| crystal | symmetry | system | method | remark | substitutional energy [eV] |
|---|---|---|---|---|---|
| Al2Se2ClBr | Pmm2 | S substituting for Br, under -1.2% of biaxial strain in the (001) plane (on the ordered crystal's own axes), 1 in 4 | MACE-MPA-0+D3(BJ) (machine-learned potential) | - | 1.12 |
| ordered K0.5Na0.5LiSe | P4mm, no. 99 | Sb incorporated on the Se sublattice (SbSe) (site 1 of 2), 1 in 8 | DFT-PBE | - | 3.07 |
| half-Heusler yttrium platinum antimonide | - | Pb incorporated on the Sb sublattice (PbSb), 1 in 8 | DFT-PBE | - | 1.05 |
| Sb2STe2 | P3m1, no. 156 | P incorporated on the S sublattice (PS) (site 2 of 3), 1 in 9 | PET-OMAD-S+D3(BJ) (machine-learned potential) | - | 0.90 |
| K2TaNbO6 | R3m | Hf substituting for Nb, 1 in 4 | DFT-PBE | doubtful | -0.18 |
| ordered Cd0.5Zn0.5Se0.5Te0.5 | R3m, no. 160 | Sb incorporated on the Zn sublattice (SbZn), 1 in 7 | PET-OMat-S (machine-learned potential) | - | 2.13 |
| HfZr3O8 | Pmm2 | Bi substituting for Zr (site 2 of 2), 1 in 6 | PET-OMat-S (machine-learned potential) | - | 7.91 |
| Hf3NbC4 | R-3m | S substituting for C (next to 6 Hf), 1 in 16 | DFT-r2SCAN | - | -0.28 |
| TaSnS2Se2 | Pm, no. 6 | Sb incorporated on the Se sublattice (SbSe) (next to 2 Sn and 1 Ta), 1 in 8 | r2SCAN+rVV10 | doubtful: it includes the strain energy of another functional's geometry | 1.50 |
| MgPtO2 | R-3m, no. 166 | Li incorporated on the Pt sublattice (LiPt), 1 in 7 | DFT-PBE | - | -0.61 |
| Mg2AsH | P4/mmm, no. 123 | Te incorporated on the As sublattice (TeAs), 1 in 8 | DFT-PBE | doubtful: it includes the strain energy of another functional's geometry | 0.02 |
| Al2NP | R3m | Te substituting for P, 1 in 7 | PET-OMat-S (machine-learned potential) | - | 1.62 |